Computed values

## terbium ruthenate pyrochlore
r2SCAN results
single-axis rms displacement u_rms (Tb, 298 K): 0.074 Å
single-axis rms displacement u_rms (Ru, 298 K): 0.052 Å
single-axis rms displacement u_rms (O, 298 K): 0.071 Å

## barium divanadate (space group P1̄)
r2SCAN results
single-axis rms displacement u_rms (Ba, 298 K): 0.106 Å
single-axis rms displacement u_rms (V, 298 K): 0.089 Å
single-axis rms displacement u_rms (O, 298 K): 0.123 Å

## Ba₂Zn₂Sb₂O (space group P6₃/mmc)
r2SCAN+rVV10 results
single-axis rms displacement u_rms (Ba, 298 K): 0.098 Å
single-axis rms displacement u_rms (Zn, 298 K): 0.100 Å
single-axis rms displacement u_rms (Sb, 298 K): 0.090 Å
single-axis rms displacement u_rms (O, 298 K): 0.098 Å

## CaNbF₇ (space group P2₁/m)
r2SCAN results
single-axis rms displacement u_rms (Ca, 298 K): 0.108 Å
single-axis rms displacement u_rms (Nb, 298 K): 0.085 Å
single-axis rms displacement u_rms (F, 298 K): 0.125 Å

## wulfenite (lead molybdenum oxide)
r2SCAN results
single-axis rms displacement u_rms (Pb, 298 K): 0.111 Å
single-axis rms displacement u_rms (Mo, 298 K): 0.093 Å
single-axis rms displacement u_rms (O, 298 K): 0.121 Å

## MgCr₂Se₄ (space group Fd3̄m)
r2SCAN results
single-axis rms displacement u_rms (Mg, 298 K): 0.099 Å
single-axis rms displacement u_rms (Cr, 298 K): 0.084 Å
single-axis rms displacement u_rms (Se, 298 K): 0.088 Å

## BaAlH5 (space group Pna21)
r2SCAN results
single-axis rms displacement u_rms (Ba, 298 K): 0.108 Å
single-axis rms displacement u_rms (Al, 298 K): 0.096 Å
single-axis rms displacement u_rms (H, 298 K): 0.169 Å

## RbGdTe₄ (space group P4/nbm)
r2SCAN+rVV10 results
single-axis rms displacement u_rms (Rb, 298 K): 0.159 Å
single-axis rms displacement u_rms (Gd, 298 K): 0.115 Å
single-axis rms displacement u_rms (Te, 298 K): 0.124 Å

## NaNbS6 (space group Cc)
r2SCAN results
single-axis rms displacement u_rms (Na, 298 K): 0.195 Å
single-axis rms displacement u_rms (Nb, 298 K): 0.105 Å
single-axis rms displacement u_rms (S, 298 K): 0.131 Å

## CoNi₈ (space group I4/mmm)
r2SCAN results
single-axis rms displacement u_rms (Co, 298 K): 0.063 Å
single-axis rms displacement u_rms (Ni, 298 K): 0.063 Å

## orthorhombic trichromium dicarbide
r2SCAN results
single-axis rms displacement u_rms (Cr, 298 K): 0.054 Å
single-axis rms displacement u_rms (C, 298 K): 0.066 Å

## Zn₃Mo₂O₉ (space group P2₁/m)
r2SCAN results
single-axis rms displacement u_rms (Zn, 298 K): 0.104 Å
single-axis rms displacement u_rms (Mo, 298 K): 0.088 Å
single-axis rms displacement u_rms (O, 298 K): 0.130 Å

## Ca₂BiVO₆ (space group Cmc2₁)
r2SCAN results
single-axis rms displacement u_rms (Ca, 298 K): 0.100 Å
single-axis rms displacement u_rms (Bi, 298 K): 0.083 Å
single-axis rms displacement u_rms (V, 298 K): 0.082 Å
single-axis rms displacement u_rms (O, 298 K): 0.106 Å

## NaCdSb (space group Pnma)
r2SCAN+rVV10 results
single-axis rms displacement u_rms (Na, 298 K): 0.168 Å
single-axis rms displacement u_rms (Cd, 298 K): 0.141 Å
single-axis rms displacement u_rms (Sb, 298 K): 0.125 Å

## LaRuGe (space group P4/nmm)
r2SCAN results
single-axis rms displacement u_rms (La, 298 K): 0.092 Å
single-axis rms displacement u_rms (Ru, 298 K): 0.084 Å
single-axis rms displacement u_rms (Ge, 298 K): 0.088 Å

## wurtzite-stannite Cu₂MnGeS₄
r2SCAN results
single-axis rms displacement u_rms (Cu, 298 K): 0.123 Å
single-axis rms displacement u_rms (Mn, 298 K): 0.113 Å
single-axis rms displacement u_rms (Ge, 298 K): 0.089 Å
single-axis rms displacement u_rms (S, 298 K): 0.097 Å

## Sr₃SeO₆ (space group P2₁/c)
r2SCAN results
single-axis rms displacement u_rms (Sr, 298 K): 0.089 Å
single-axis rms displacement u_rms (Se, 298 K): 0.060 Å
single-axis rms displacement u_rms (O, 298 K): 0.104 Å

## SrZn(OH)₄·H₂O (space group P1̄)
r2SCAN results
single-axis rms displacement u_rms (Sr, 298 K): 0.118 Å
single-axis rms displacement u_rms (Zn, 298 K): 0.123 Å
single-axis rms displacement u_rms (O, 298 K): 0.134 Å
single-axis rms displacement u_rms (H, 298 K): 0.190 Å

## Nb₁₀Ga₆C (space group P3̄1m)
r2SCAN results
single-axis rms displacement u_rms (Nb, 298 K): 0.063 Å
single-axis rms displacement u_rms (Ga, 298 K): 0.070 Å
single-axis rms displacement u_rms (C, 298 K): 0.070 Å

## half-Heusler ZrPdSn
r2SCAN results
single-axis rms displacement u_rms (Zr, 298 K): 0.067 Å
single-axis rms displacement u_rms (Pd, 298 K): 0.070 Å
single-axis rms displacement u_rms (Sn, 298 K): 0.070 Å

## LiMnFeF6 (space group P321)
r2SCAN+U results
single-axis rms displacement u_rms (Li, 298 K): 0.134 Å
single-axis rms displacement u_rms (Mn, 298 K): 0.093 Å
single-axis rms displacement u_rms (Fe, 298 K): 0.088 Å
single-axis rms displacement u_rms (F, 298 K): 0.112 Å

## KEuSiS₄ (space group P2₁)
r2SCAN results
single-axis rms displacement u_rms (K, 298 K): 0.178 Å
single-axis rms displacement u_rms (Eu, 298 K): 0.112 Å
single-axis rms displacement u_rms (Si, 298 K): 0.109 Å
single-axis rms displacement u_rms (S, 298 K): 0.124 Å

## Ag₂MgSnS₄ (space group I4̄)
r2SCAN results
single-axis rms displacement u_rms (Ag, 298 K): 0.185 Å
single-axis rms displacement u_rms (Mg, 298 K): 0.130 Å
single-axis rms displacement u_rms (Sn, 298 K): 0.112 Å
single-axis rms displacement u_rms (S, 298 K): 0.129 Å

## BaCu₉Si₄ (space group I4/mcm)
r2SCAN results
single-axis rms displacement u_rms (Ba, 298 K): 0.070 Å
single-axis rms displacement u_rms (Cu, 298 K): 0.081 Å
single-axis rms displacement u_rms (Si, 298 K): 0.076 Å